The (110) surface of ScZrZn2 in P4/mmm (11.5 Å film) was studied in rev-vdW-DF2 (remark: doubtful: it includes the strain energy of another functional's geometry), where its γ$_{surf}$ equals 1.59 J m⁻².
the rhombohedral Ir$_3$Sn$_4$(10$\bar{1}$1) surface in R$\bar{3}$m (7.1 Å thin film) was studied in DFT-r2SCAN, where its γ$_{surf}$ equals 1.04 J m⁻².
the monoclinic Y$_2$Cr$_2$C$_3$(010) surface in C2/m (5.0 Å thin film) was studied in DFT-r2SCAN, where its γ$_{surf}$ equals 2.19 J m⁻².
the monoclinic TaNb$_{10}$(001) surface in C2/m (14.1 Å thin film) was studied in PET-MAD-S 1.6 (machine-learned potential), where its γ$_{surf}$ equals 2.47 J m⁻².
The (010) surface of Mg2Zn3S4Se in Cm (7.8 Å film) was studied in HISS+SOC (remark: doubtful: it includes the strain energy of another functional's geometry), where its γ$_{surf}$ equals 0.54 J m⁻².
Within DFT (LDA), the (010) surface of NaHgSe in C2/m (5.4 Å film) (remark: doubtful: it includes the strain energy of another functional's geometry) is found to have a γ$_{surf}$ of 0.28 J m⁻².
Within BEEF-vdW, the tetragonal RhNiP(100) surface in P4/nmm (5.2 Å thin film) is found to have a γ$_{surf}$ of 1.73 J m⁻².
the hexagonal ScAgGa(10$\bar{1}$0) surface in P$\bar{6}$2m (19.2 Å thin film) was studied in MACE-MPA-0 (machine-learned potential), where its γ$_{surf}$ equals 1.17 J m⁻².
the tetragonal Hf$_2$NbAg(110) surface in P4/mmm (9.5 Å thin film) was studied in DFT-r2SCAN, where its γ$_{surf}$ equals 1.91 J m⁻².
Within PET-OMat-S (machine-learned potential), the monoclinic MgCdZn$_2$Se$_4$(010) surface in Cm (8.2 Å thin film) is found to have a γ$_{surf}$ of 0.30 J m⁻².
Within DFT-r2SCAN, the rhombohedral Ga$_3$AlN$_4$(11$\bar{2}$0) surface in R3m (7.9 Å thin film) is found to have a γ$_{surf}$ of 2.14 J m⁻².
Within AM05, the (10-10) surface of BaLa2Se3 in P-3m1 (15.0 Å film) (remark: doubtful: it includes the strain energy of another functional's geometry) is found to have a γ$_{surf}$ of 1.16 J m⁻².
Within DFT-r2SCAN, the rhombohedral Hf$_2$NbMoC$_4$(11$\bar{2}$0) surface in R3m (8.0 Å thin film) is found to have a γ$_{surf}$ of 3.20 J m⁻².
Within DFT-HSE06, the monoclinic CsVCl$_6$(010) surface in C2/m (10.3 Å thin film) is found to have a γ$_{surf}$ of 0.03 J m⁻².
Within DFT-PBEsol, the orthorhombic BaNi$_2$Si(100) surface in Pmmn (10.0 Å thin film) is found to have a γ$_{surf}$ of 1.22 J m⁻².
The (010) surface of WRh5 in Amm2 (4.1 Å film) was studied in PET-MAD-S 1.6 (machine-learned potential), where its γ$_{surf}$ equals 2.79 J m⁻².